Ti(CH₃)Cl₃ on H-precovered (8.8 nm⁻²) Al-terminated γ-TiAl(110), 1.37 nm² cell
functional: rev-vdW-DF2
net Bader charge on the adsorbate: -1.72 e
work function change on adsorption: 0.55 eV
highest harmonic wavenumber of the adsorbate: 3003 cm-1

unpassivated (101̄0) face of wurtzite ZnO, ordered monolayer of the thiol C6H6S (R-SH → RS* + H*, R = phenyl, H* on a surface anion), 3.98 molecules per nm², 2 per cell
functional: BEEF-vdW on rev-vdW-DF2 geometries
remark: this kind of calculation missed its lab check; such changes were mostly too negative
change in work function on coating (the step in the vacuum level, with no band bending): -0.74 eV

Si₂H₆(ads) → 2 SiH₃(ads) on Ru(101̄5) with 5.9 preadsorbed Si atoms per nm², 1.35 nm² cell
functional: rev-vdW-DF2
Si-Si distance in the transition state (breaking bond): 3.01 Å
magnitude of the transition state's imaginary frequency (rigid slab): 146 cm-1
net Bader charge on the adsorbate in the transition state: 0.23 e
zero-point correction to the forward barrier: -0.01 eV

zinc-blende InP (space group F-43m), Os on In's site, net spin 0 μB at charge +1 and 1 μB at charge 0
functional: HISS
remark: from an extrapolated curve; such barriers missed their lab check, and real ones can be far lower
classical capture barrier from the configuration-coordinate curves (electron capture at charge +1): 0.21 eV

all-amorphous HfO₂-on-In₃GaZn₂O₈ stack, Ga atom (bonded to 4 O at 1.80 to 1.94 Å; 3.7 Å from the defect's centre; 1.1 Å into the amorphous In3GaZn2O8 from the interface) at an O vacancy with added 2 H (charge +4; 0.3 Å into the amorphous In3GaZn2O8 from the interface) in a stack
functional: r2SCAN ΔSCF on HSE06 geometries
remark: atoms' shifts narrowly missed their lab check; one small model of the interface; includes a wider rearrangement of the stack; the passivant doesn't stay bonded at the defect
core-level Ga 2p binding-energy shift (relative to the mean line inside the amorphous In3GaZn2O8 without the defect): 0.83 eV

HF-mediated In–P bond scission in the InP model cluster In(OH)₂(H₂O)-PH₂ in water, 6 further explicit waters, etchant at 1 mol/L, a path on which the metal first binds the new group
functional: r2SCAN-D4/SMD//B3LYP-D4
remark: this method missed its lab check; the change with temperature is unreliable; the metal has fewer neighbors than in many solids, so may react far more easily than its film; the metal may hold too few waters; ωB97M-V's barriers on metals are below measured ones
log10 of the Eyring rate per bond in s⁻¹ (80 °C, 1 mol/L of etchant): 1.2

wurtzite AlN co-doped with Zn (8.33% of cation sites) and Ti (8.33% of cation sites), (0001) film at +1% biaxial strain, one quasi-random Al40Zn4Ti4N48 cell, uniform polarization reversal through the layered hexagonal structure
functional: r²SCAN
remark: not checked against measurements
switching barrier: 293.4 meV per formula unit
energy of the reversed state relative to the start, with the dopants left in place: 3.6 meV per formula unit
spontaneous polarization (half the charge switched along c): 125.5 μC/cm²

gaseous c-C6H12, name: cyclohexane
functional: G0W0@ωB97X-D3(BJ)//ωB97X-D3(BJ)
binding energy of occupied level 7 (counted from the highest, with levels of like energy grouped): 16.3 eV
binding energy of occupied level 8 (counted from the highest, with levels of like energy grouped): 18.5 eV
binding energy of occupied level 9 (counted from the highest, with levels of like energy grouped): 20.0 eV